We ran DFT-PBE on HfTiC (space group R3m) and found that its computed energy band gap is 0.0 eV. We ran PBE+D3(BJ) on AlB3N4 (space group No. 115) and found that its computed energy band gap is 3.3 eV.